crystal	space group	system	functional	remark	result
a-InGaZnO (In:Ga:Zn = 2:2:1)	-	Zn atom (bonded to 4 O at 1.85 to 2.13 Å), quenched, defect-free, sample ID 6	LAK on r2SCAN geometries	such values missed their lab check; a learned potential made the glass	⁶⁷Zn quadrupolar coupling constant C_Q -31.5 MHz
gas-phase reaction CFCl⁻ → CCl + F⁻	-	-	ωB97M-V//ωB97X-D3(BJ)	not checked against measurements	reaction energy for dissociation at 0 K 2.68 eV
gaseous WCl2Br2⁻	-	quartet, anion of: dibromodichlorotungsten	ωB97X-D3(BJ)	-	E_ZPE 0.093 eV; min. harmonic vib. freq. 24 cm-1; highest vibrational frequency in the harmonic approximation 353 cm-1
baddeleyite (zirconia)	-	(C_O–V_O) defect complex, charge -1, spin 1/2, on the O site with 4 Zr at a mean 2.21 Å and the O site with 3 Zr at a mean 2.09 Å, about C1 symmetry, nucleus: Zr with 5 O at 2.07 to 2.32 Å and 1 C at 2.10 Å, 3.47 Å from the atom with the most spin	r2SCAN on HSE06 geometries	hardly checked against measurements for such a metal; much of the isotropic part may be the PAW potential's error; the isotropic part is numerically unsure by about 3 MHz; the orbital term is left out, and may be large; the isotropic part lacks core polarization; in a test radical the isotropic part was over 25% off the all-electron value	isotropic ⁹¹Zr HFCC -6.87 MHz
amorphous InGaZnO4 of low density (4.75 g/cm³)	-	Ga atom (bonded to 4 O at 1.80 to 1.94 Å), defect-free, quenched sample 2	r2SCAN meta-GGA	such values missed their lab check; a learned potential made the glass	⁷¹Ga NMR quadrupolar coupling parameter C_Q -19.3 MHz; quadrupole asymmetry parameter η 0.74
KCu4Se3	P4/mmm	r2SCAN structure	HSE06 hybrid DFT	-	(ρ₀λ)_a, constant mean free path 24.1 ×10⁻¹⁶ Ω m²; ρλ along the c axis at constant λ 115 ×10⁻¹⁶ Ω m²; constant-mean-free-path ρλ (harmonic mean over the three principal axes) 32.7 ×10⁻¹⁶ Ω m²
AlN(10-10), with one F on each top Al and one H on each top N, after replacing 4.3 N per nm² by 3 F each	-	0.93 nm² surface cell	r2SCAN+rVV10	a rebuilt layer, which a real surface needn't reach; from a provisional projection	back-bond strength as mean ICOHP before modification, Al–N bonds that stay intact at surface Al bonding to 1 added F -5.56 eV; average Al-N back-bond ICOHP after surface modification (unbroken bonds, surface Al with 1 added F) -5.78 eV
As-for-Si substitution at the CSL interface of tetragonal WSi2(110) and WC-type TaN(0001) (Ta-terminated)	-	solute coverage 1 atom per 0.71 nm², 4:9 coincidence cell, 0.2° rotation, TaN strained 3.1% and 2.3%	r2SCAN meta-GGA	this method missed its lab check; an idealized interface, with no sites tried inside the TaN; the host has moments that may be an artifact; the conductor would break within itself first	free-surface minus interface segregation energy per solute atom (Rice-Wang, negative = embrittling), with the solute on the TaN fracture surface -2.42 eV; W_sep(segregated) − W_sep(clean) per unit area, solute on the TaN fracture surface -0.55 J/m²
Ir Σ5 (001) twist GB (fcc) with S	-	one segregated atom for every 0.74 nm² of boundary	r2SCAN meta-GGA	this method missed its lab check	min E_seg vs. substitutional solute in bulk Ir (E_seg < 0: segregation favored) -1.75 eV
hydroxylated monoclinic HfO2(-111), with 2.3 terminal OH and 2.3 bridging OH per nm²	-	reaction O-H* + O-Hf(NEtMe)3* → (O)2Hf(NEtMe)2* + HNEtMe (later ligand exchange; following O-H* + Hf(NEtMe)4 → O-Hf(NEtMe)3* + HNEtMe; the grafted Hf is bonded to two O of the surface), 1.31 nm² cell	RPBE//r2SCAN+rVV10	not checked against measurements	energy of reaction to the separated products 0.11 eV; reaction energy including product desorption, at the best site found -0.52 eV; energy of reaction to the adsorbed products (desorption not included) 0.30 eV; desorption energy of the gaseous product -0.19 eV
P42/nmc-phase HfO2 whose cation sites are 3.12% Ca and whose O sites are 1.56% vacant, the vacancies compensating the dopant	-	fully relaxed, single Hf31CaO63 SQS	r2SCAN+rVV10	-	theoretical density 10.323 g cm⁻³; effective frequency of the polar lattice vibrations 165 cm-1
gaseous N,N'-diisopropylacetamidine (HiPr-amd)	-	N atom (bonded to H and 2 C), gas phase, single molecule	HSE06 ΔSCF on r2SCAN+rVV10 geometries	-	vacuum-referenced N 1s core-level binding energy calibrated against one experimental peak 404.72 eV; nitrogen 1s core-electron binding energy shift (ΔCEBE) from N bonded to 3 H in gaseous NH3 -0.80 eV
adsorbate-free Mo (110) facet	-	Cl atom (bonded to Mo) of intact adsorbed MoCl5, adsorbed at an areal density of 0.89/nm²	r2SCAN ΔSCF on r2SCAN+rVV10 geometries	its lab check passed, but had no case like this; may be in another magnetic state; at best metastable, as a reacted form is lower; a charge-transfer final state, so the main line may lie higher	Cl 2p3/2 core-electron binding energy (CEBE) from EF on a scale anchored to one measured line 196.96 eV
glassy Ga2O3	-	O atom (bonded to 3 Ga; 3.43 Å from the defect) at an O vacancy (charge +2; the missing O was bonded to 3 Ga; nearest metals Ga at 2.6 Å, Ga at 2.8 Å, Ga at 2.8 Å, Ga at 3.0 Å and Ga at 3.2 Å)	HSE06 on r2SCAN geometries	such values missed their lab check; a learned potential made the glass	C_Q(¹⁷O) 5.90 MHz
initially bare (110) surface of rutile TiO2 after exchanging 0.9 oxygen atoms per square nanometer for 2 chlorine atoms apiece	-	1.15 nm² surface cell	r2SCAN+rVV10	a rebuilt layer, which a real surface needn't reach; sensitive to the slab's thickness	total number of ruptured back bonds in the cell 1
gaseous Nb(NtBu)H⁺	-	cation of: (tert-butylimido)hydridoniobium	ωB97M-V//ωB97X-D3(BJ)	-	ground-state multiplicity 2
silicon-I	-	V_Si defect, charge -1, spin 1/2, about C2v symmetry, nucleus: Si with 4 Si at 2.36 to 2.37 Å, 6.12 Å from the atom with the most spin, mean of 2 alike	PBEsol on HSE06 geometries	not the lowest state that a search found; the ground state is unsure; the isotropic part lacks core polarization	isotropic hyperfine interaction with the ²⁹Si nucleus -10.2 MHz; anisotropic ²⁹Si hyperfine constant b (A∥ = a + 2b) -1.53 MHz
the intermediate in the aqueous cleavage of the Si-O bond of Si(OH)3-OSi(OH)3 (a cluster model of SiO2) by OH⁻	-	no further explicit waters, etchant at 1 mol/L, associative path; at this point: adduct	ωB97M-V/SMD//B3LYP-D4	-	Wiberg bond index of the Si–O bond to the leaving group 0.52; IAO charge on the central Si atom 1.87 e; leaving O atom charge (IAO) -1.05 e
organosilicate glass (SiCOH) with two methyl groups to three Si (modelled as Si27C18O45H54)	-	one Ar atom	transition-state theory on rev-vdW-DF2 on r2SCAN+rVV10 geometries	not checked against measurements; the glass is a bond-switching model; uncertain by an order of magnitude or more; a real film may be far more permeable; in some cells what the saddle joins is unconfirmed, or the top is approximate, as no saddle converged	log₁₀[P/(mol m⁻¹ s⁻¹ Pa⁻¹)] for the dilute gas at 25 °C, 5-cell median -18.3; log₁₀[P/(mol m⁻¹ s⁻¹ Pa⁻¹)] for the dilute gas at 200 °C, 5-cell median -16.5; log₁₀[P/(mol m⁻¹ s⁻¹ Pa⁻¹)] for the dilute gas at 400 °C, 5-cell median -15.6
Y,Ge-codoped polar orthorhombic (Pca2_1) ZrO2 with Y on 6.25% and Ge on 3.12% of the cation sites and compensating vacancies on 1.56% of the O sites	-	fully relaxed, single Zr29Y2GeO63 SQS	r2SCAN meta-GGA	-	orientationally averaged static dielectric constant, clamped cell 27.2; long-axis (a) static dielectric constant, strain-clamped 21.7; static dielectric tensor component ε22 at constant strain 28.0; clamped static relative permittivity along the polar axis c 31.8
palladium silicide	P-62m	-	RPBE on rescaled r2SCAN geometries	not checked against measurements	bulk Sharvin conductance per unit area in the [11-20] direction at 300 K 0.359 ×10¹⁵ S/m²
gas-phase dissociative ionization e⁻ + CH2NHMe → CH3NHCH⁺ + H + 2 e⁻	-	parent molecule: methylaminomethyl radical	B2GP-PLYP-D3(BJ)//ωB97X-D3(BJ)	not checked against measurements	thermodynamic threshold energy at 0 K 10.73 eV
zinc blende Ga0.75Sc0.25N with Al on 33.3% of the cation sites	-	stress-free, one quasi-random Ga20Al16Sc12N48 cell	r2SCAN+rVV10	-	a 4.541 Å
niobium nitride	P-6m2	Cu_N defect, chemical-potential range limited by precipitation of the pure elements or by vacancies forming spontaneously, without other compounds as competing phases	r2SCAN meta-GGA	not checked against measurements	defect formation energy of dissolved Cu, Nb-rich chemical potentials, bulk Cu reference 5.76 eV; defect formation energy of dissolved Cu, N-rich chemical potentials, bulk Cu reference 8.42 eV
wurtzite GaN with Ca on 8.33% of the cation sites and Ti on 8.33% of the cation sites	-	stress-free, one quasi-random Ga40Ca4Ti4N48 cell, uniform polarization reversal through the layered hexagonal structure	r2SCAN meta-GGA	not checked against measurements	barrier height for polarization switching 359.5 meV per formula unit; E_reversed − E_initial (dopants fixed in place) 8.8 meV per formula unit; spontaneous polarisation along c, taken as half the switched charge 127.3 μC cm⁻²
gaseous ClF2	-	name: chlorine difluoride	ωB97M-V//ωB97X-D3(BJ)	not checked against measurements	ionisation energy (vertical) 12.70 eV; adiabatic ionization potential 10.69 eV; vertical electron affinity (VEA) 3.50 eV; electron affinity (adiabatic) 4.64 eV; VDE (anion) 5.23 eV
the gas-phase reaction GaCl2(OAc) → GaCl2 + OAc	-	-	r2SCAN-D4//PBE0-D3(BJ)	not checked against measurements	bond dissociation enthalpy at 298 K 408.7 kJ mol⁻¹
ferroelectric Pca2_1 Hf0.5Zr0.5O2(001) film sandwiched between W(110) electrodes under short-circuit conditions	-	8 cation planes thick, ordered alloy, bcc W strained to fit the film, abrupt single-domain model, polarization counted from cubic fluorite, with La in place of all the outermost cations and 1/2 O removed for each outermost cation at its top interface, polarized toward the top interface, at the interface that the polarization points away from	r2SCAN+rVV10	not checked against measurements	interlayer spacing between the last cation layer of the film and the first electrode layer 2.79 Å; vertical buckling in the electrode's terminating layer at the interface 0.25 Å; Bader charge summed over the near half of the electrode, per interface area 3.22 e/nm²; average Bader charge of the film's outermost O atoms -1.26 e; Δz_max of the film's O beyond its outermost cations 1.47 Å
N(CH3)2 adsorbed on Hf/N-terminated HfN(100)	-	-	optB88-vdW//rev-vdW-DF2	the same calculation in rev-vdW-DF2 missed its lab check; the program warned about an electronic state	formation energy relative to CH4(g), NH3(g) and H2(g) 0.42 eV
palladium triphosphide	Im-3	-	r2SCAN+rVV10//rev-vdW-DF2	not checked against measurements; counts from a falsely ferromagnetic state of an element	free energy of formation from the elements (solid Pd + black phosphorus) at 200 °C, harmonic approximation -0.282 eV per atom; free energy of formation from the elements (solid Pd + black phosphorus) at 300 °C, harmonic approximation -0.280 eV per atom; free energy of formation from the elements (solid Pd + black phosphorus) at 400 °C, harmonic approximation -0.278 eV per atom
gas-phase reaction cyclo[C(CH(CH3)2)CH2CH2CH(CH3)CH2CH] → cyclo[C(CH(CH3)2)CHCH2CH(CH3)CHCH] + H2	-	-	RPBE//PBE0-D3(BJ)	the same calculation in ωB97M-V missed its lab check on main-group barriers	ΔH‡(298 K), single step 227.0 kJ mol⁻¹
wurtzite gallium nitride	P63mc	Mo_i defect, net spin moment: 2 μB for charge +2, 1 μB for charge +1	HISS	such values missed their lab check	relaxation energy in charge state +2, from the equilibrium geometry of charge state +1 0.73 eV; Huang-Rhys parameter for charge state +2, from the relaxed geometry of charge state +1 38; effective phonon energy ħΩ in charge state +2, along the +2/+1 configuration coordinate 16 meV; relaxation energy in charge state +1, from the equilibrium geometry of charge state +2 0.72 eV; Huang-Rhys parameter for charge state +1, from the relaxed geometry of charge state +2 36; effective phonon energy ħΩ in charge state +1, along the +2/+1 configuration coordinate 17 meV